With DFT-r2SCAN, we obtain for a Ga atom (bonded to 4 O; 3.14 Å from the defect) at an O vacancy holding two H (charge +2; as one H on metal and a hydroxyl; the missing O was bonded to 2 Ga and 1 Zn; nearest metals Zn at 1.7 Å, Ga at 1.8 Å, Ga at 3.1 Å, Ga at 3.3 Å and Ga at 3.3 Å) in amorphous Ga-Zn-O with Ga:Zn = 2:1 (remark: such values missed their lab check; a learned potential made the glass; includes a lasting rearrangement of the glass) a quadrupole coupling C_Q of ⁷¹Ga of 14.3 MHz and a field-gradient asymmetry η of 0.60. With DFT-r2SCAN, we obtain for a Ga atom (bonded to 5 O; 3.46 Å from the defect) at interstitial H (charge -1; as a hydroxyl; nearest metals Ga at 2.3 Å, Ga at 2.7 Å, Ga at 2.7 Å, Ga at 2.7 Å and In at 2.8 Å) in amorphous In-Ga-O with In:Ga = 1:5 (remark: such values missed their lab check; a learned potential made the glass; metals trap two of the electrons, and in HSE06 such forms are almost never as stable as charge +1; includes a lasting rearrangement of the glass) a quadrupole coupling C_Q of ⁷¹Ga of 25.4 MHz and a field-gradient asymmetry η of 0.50. Calculations on a Ga atom (bonded to 5 O at 1.87 to 2.06 Å) in amorphous In-Ga-O with In:Ga = 1:2 (defect-free, melt-quenched sample 5) with LAK on r2SCAN geometries (remark: such values missed their lab check; a learned potential made the glass) yield a quadrupole coupling C_Q of ⁷¹Ga of -11.1 MHz. With DFT-r2SCAN, we obtain for a Ga atom (bonded to 4 O; 3.96 Å from the defect) at an O vacancy holding two H (charge +2; as one H on metal and a hydroxyl; the missing O was bonded to 2 Ga and 1 Zn; nearest metals Ga at 1.8 Å, Ga at 2.1 Å, Zn at 2.5 Å, Ga at 2.9 Å and Ga at 3.1 Å) in amorphous Ga-Zn-O with Ga:Zn = 5:1 (remark: such values missed their lab check; a learned potential made the glass) a quadrupole coupling C_Q of ⁷¹Ga of 10.2 MHz and a field-gradient asymmetry η of 0.46.